Computed values

Task: estimate the ωB97M-V/SMD//B3LYP-D4 result for the acid hydrolysis of the Si–F bond in Si(SiH3)3–F (a cluster model of halogen-etched silicon) by H3O⁺ in aqueous solution (1 further explicit water, etchant at 1 mol/L, direct path with no adduct) (remark: this method missed its lab check; rough, as its top isn't a saddle; with so few waters the separated reactants lie too high, so the etchant seems too reactive).
Answer: Gibbs energy barrier at 25 °C (largest rise from the reactants or any minimum reached first) 102.8 kJ/mol, log10 of the Eyring rate per bond in s⁻¹ (25 °C, 1 mol/L of etchant) -5.2 and log10 of the second-order Eyring rate constant per bond in L mol⁻¹ s⁻¹ (25 °C, dilute limit) -5.2

Q: What does PBEsol + a Boltzmann size-effect model give for AlB2-type VB2 [P6/mmm] (averaged over orientations, single crystal with fully diffuse surfaces) (remark: not checked against measurements; its bulk resistivity comes from a calculation that missed its lab check)?
A: The thin-film resistivity at 295 K (5 nm thick) is 14.0 μΩ cm, the thin-film resistivity at 295 K (10 nm thick) is 10.7 μΩ cm, the thin-film resistivity at 295 K (20 nm thick) is 8.95 μΩ cm and the thin-film resistivity at 295 K (50 nm thick) is 7.92 μΩ cm.

Task: estimate the rev-vdW-DF2 result for the 2D heterojunction of monolayer HfSe2 and polar α-In2Se3-structured monolayer In2S3 (1×1 on 1×1 cells, the polar layer strained to fit, the polar layer's dipole towards HfSe2, which lies on its fourfold side) (remark: not checked against measurements).
Answer: valence band maximum relative to the vacuum above -5.448 eV and conduction band minimum relative to the vacuum above -5.190 eV

Q: What does HSE06 on r2SCAN+rVV10 geometries give for a bilayer of WSSe (S-W-Se from the bottom) on MoSSe (Se-Mo-S from the bottom) in AbA BaB stacking (sites lettered from the bottom, anions in capitals, strained to a common lattice) (remark: not checked against measurements)?
A: The computed band gap is 1.40 eV.

Q: What does DD-PBE0 give for nitrogen substituting for oxygen in amorphous indium gallium zinc oxide (In:Ga:Zn = 2:1:3) (at an O site originally bonded to Ga at 1.89 Å, In at 2.09 Å, In at 2.19 Å) (remark: a learned potential made the glass; not checked against measurements, and a related check on crystals missed; a single hole may be bound too weakly; one site in one model; may include the glass's own relaxation)?
A: The effective correlation energy U is 0.06 eV.

Task: estimate the r2SCAN+rVV10 result for a free-standing TiO2(001) thin film (rutile, P42/mnm, 10 cation layers) (2×2 cell, with 4 × (O replaced by NH) on each face per 84 Å² cell) (remark: not checked against measurements).
Answer: mean bond length of O bound to 3 cations (at the surface) 2.01 Å and mean Bader charge of O bound to 3 cations (at the surface) -1.23 e

Task: estimate the transition-state theory on ωB97M-V//r2SCAN+rVV10 result for the ligand transfer F* + SiCl2(CH3)2 → Cl* + SiFCl(CH3)2, which hands Cl to a top Zn atom (originally bonded to 4 F and 1 O) on fluorinated (10-10)-oriented wurtzite ZnO, fluorine areal density 11.9×10¹⁴ cm⁻² (1.34 nm² cell) (remark: r2SCAN+rVV10 missed its lab check on barriers; a higher saddle may lie on the way; the surface is metastable, as it has a lower form).
Answer: log10 of the rate of crossing the barrier in s⁻¹ (from the gas at 1 Torr, per free site, 150 °C) 0.1, log10 of the rate of crossing the barrier in s⁻¹ (from the gas at 1 Torr, per free site, 250 °C) 0.1, log10 of the rate of crossing the barrier in s⁻¹ (from the gas at 1 Torr, per free site, 350 °C) 0.2, log10 of the rate constant of crossing the barrier in s⁻¹ (from the adsorbed state, 150 °C) 4.6, log10 of the rate constant of crossing the barrier in s⁻¹ (from the adsorbed state, 250 °C) 6.0 and log10 of the rate constant of crossing the barrier in s⁻¹ (from the adsorbed state, 350 °C) 6.9

Task: estimate the optB88-vdW//r2SCAN+rVV10 result for the reaction O-H* + WCl5 → O-WCl4* + HCl on a-HfO2 (6.7 OH/nm²) (1.19 nm² cell) (remark: not checked against measurements; one patch of a glass that a learned potential made; other bonds change too).
Answer: reaction energy (from the separated reactants to the adsorbed products) -2.05 eV, reaction energy (from the separated reactants to the separated products) -1.53 eV and desorption energy of the gaseous product 0.52 eV

Q: What does CCSD(T)//ωB97X-D3(BJ) give for the loss of Br⁻ from BeBr2 on gas-phase electron attachment to leave neutral BeBr (remark: not checked against measurements)?
A: The thermochemical threshold energy at 0 K is 1.57 eV.

Task: estimate the ωB97M-V/C-PCM//B3LYP-D4 with no outer waters result for the reaction [ZrF(H2O)7]³⁺ + F⁻ ⇌ [ZrF2(H2O)6]²⁺ + H2O in aqueous solution (remark: the same calculation in ωB97M-V/SMD missed its lab check).
Answer: log10 of the binding constant at 25 °C 34.3

Task: estimate the rev-vdW-DF2 result for the reaction Ta(N(CH3)2)4(NH)* → Ta(N(CH3)2)4N* + H* on N-terminated ε-TaN(10-11).
Answer: N-H distance in the transition state (breaking bond) 1.41 Å, magnitude of the transition state's imaginary frequency (rigid slab) 1399 cm-1, net Bader charge on the adsorbate in the transition state -1.14 e and zero-point correction to the forward barrier -0.15 eV

Task: estimate the r2SCAN+rVV10 result for wz-GaN with a cation-site Gd concentration of 25% (stress-free, one quasi-random Ga36Gd12N48 cell) (remark: the same calculation in HSE06 missed its lab check; 4f levels left out).
Answer: computed band gap (counting any defect levels) 2.11 eV

Task: estimate the RPBE result for Re3N [P-6m2] (remark: not checked against measurements).
Answer: electron-phonon coupling constant λ 0.487, transport electron-phonon coupling constant λ_tr (along a) 0.523, transport electron-phonon coupling constant λ_tr (along c) 0.528 and logarithmic average phonon energy ω_log 23.3 meV

Q: What does r2SCAN+rVV10 give for the band of the O-H stretch of weakly hydrogen-bonded OH bonded to Si (the lower in wavenumber of 2 such; one mode per cell) at the reacting site before the step Hf-O-H* + ZrCl4 → Hf-O-ZrCl3* + HCl (earlier: HfCl4 binds at O-H and loses Cl as HCl, then H2O replaces the grafted group's Cl with OH, releasing HCl (three times)) on α-cristobalite SiO2(101) surface with 4.9 single silanol groups per nm² (1.6 nm² cell) (remark: not checked against measurements)?
A: The infrared intensity (per cell, field normal to the surface) is 16 km/mol.

Q: What does HSE06 give for an O vacancy near the interface of SiO2 on Si(110) (2.6 Å into the amorphous SiO2 from interface 2, at a site bonded to 2 Si) (remark: one site in one model)?
A: The net spin moment (charge state +1) is 1 μB, the shortest distance across the vacancy, Si-Si (charge state +1) is 3.90 Å and the largest Hirshfeld spin of one atom, on Si (charge state +1) is 0.66 μB.

Task: estimate the DD-RSH-CAM result for Mg at an interstitial site (Mg_i) in diamond (C) (remark: the carriers may be the host's own; a lower state may be missing; this method missed its lab check on levels).
Answer: emission width at 300 K (electron capture at charge +2) 0.69 eV